Crystal & Symmetry & Functional & Remark & Result \\
\hline
F-43m GaP(110) on Pnma SrIn2O4(001) & - & r²SCAN+rVV10 with HSE06 band edges & - & VBO (GaP − SrIn$_2$O$_4$) 1.72 eV; CBO (GaP − SrIn$_2$O$_4$) 0.442 eV \\
film of hexagonal TaSi$_2$ (10$\bar{1}$0) on trigonal ZrSe$_2$ (0001) & - & r²SCAN+rVV10 with HSE06 band edges & this method failed a lab check: a barrier's change between two metals on one substrate & electron barrier height 0.151 eV; hole barrier height 0.695 eV \\
hexagonal Al$_5$C$_3$N (0001) on a zinc-blende ZnTe (110) substrate & - & r²SCAN+rVV10 & - & interfacial work of separation 0.262 J/m2; shortest interatomic distance across the interface 2.16 Å; interface dipole potential step ΔV -0.634 eV \\
antifluorite-structured Li$_2$O (110) with a Rh (001) overlayer & - & r²SCAN+rVV10 & this method failed a lab check: a work of adhesion's change between two substrates & interfacial work of separation 1.66 J/m2; work of adhesion (capped at twice the metal surface energy) 1.66 J/m2; Young contact angle θ$_Y$ 117 deg \\
Cmcm Gd3NbO7(100) on F-43m SiC(110) & - & r²SCAN+rVV10 & - & interfacial work of separation 1.82 J/m2; shortest interatomic distance across the interface 1.67 Å \\
cubic BaTe (100)/ferroelectric orthorhombic ZrO$_2$ (100) stack & - & r²SCAN+rVV10 with HSE06 band edges & - & VBO (BaTe − ZrO$_2$) 3.11 eV; CBO (BaTe − ZrO$_2$) -0.348 eV \\
M'-GdTaO$_4$ (001) on an orthorhombic CaTiO$_3$ (010) substrate & - & r²SCAN+rVV10 & - & interfacial work of separation 2.04 J/m2; shortest interatomic distance across the interface 2.09 Å; interface dipole potential step ΔV 3.18 eV \\
antifluorite-structured Li$_2$O (110) with an Ag (001) overlayer & - & r²SCAN+rVV10 & this method failed a lab check: a work of adhesion's change between two substrates & interfacial work of separation 0.770 J/m2; work of adhesion (capped at twice the metal surface energy) 0.772 J/m2; Young contact angle θ$_Y$ 114 deg \\
Pm-3m RbGeI3(110) on F-43m BP(110) & - & r²SCAN+rVV10 & - & interfacial work of separation 0.469 J/m2; shortest interatomic distance across the interface 2.36 Å; interface dipole potential step ΔV 0.722 eV \\
P6/mmm LaZn5(10-10) on Fm-3m CaF2(111) & - & r²SCAN+rVV10 & this method failed a lab check: work of separation & interfacial work of separation 0.523 J/m2 \\
cubic YMg (100) on an orthorhombic Gd$_3$GaO$_6$ (110) substrate & - & r²SCAN+rVV10 & this method failed a lab check: work of separation & interfacial work of separation 1.60 J/m2 \\
marcasite-type OsSb$_2$ (010)/rhombohedral CuInO$_2$ (01$\bar{1}$2) stack & - & r²SCAN+rVV10 with HSE06 band edges & - & VBO (OsSb$_2$ − CuInO$_2$) 0.525 eV; CBO (OsSb$_2$ − CuInO$_2$) -0.277 eV \\
perovskite PrScO$_3$ (100) on a cubic Si (110) substrate & - & r²SCAN+rVV10 & - & interfacial work of separation 1.94 J/m2; shortest interatomic distance across the interface 1.73 Å; interface dipole potential step ΔV -1.77 eV \\
hexagonal YCu$_5$ (10$\bar{1}$0) on a monoclinic Ni$_3$Sn$_4$ (100) substrate, fit 2 & - & r²SCAN+rVV10 & - & shortest interatomic distance across the interface 2.32 Å \\
ML GeS contacted by PdTe$_2$ & - & r²SCAN+rVV10 with HSE06 band edges & this method failed a lab check: a barrier's change between two contacts, against spectra & electron barrier height 1.40 eV; hole barrier height 1.00 eV \\
Mg$_3$Ga$_2$Se$_6$ & #146 & DFT-HSE06 & - & electron complexity factor (HSE06) 0.9; HSE06 conduction-band effective mass in the light-mass direction 0.27 mₑ; maximum eigenvalue of the electron effective mass tensor at the HSE06 level 0.27 mₑ; min[E$_{CB2}$(k) − E$_{CB1}$(k)] for k near the CBM (HSE06) 1.47 eV; assured Fermi surface complexity factor for electrons from HSE06 0.9; assured electron density-of-states effective mass (HSE06) 0.26 mₑ \\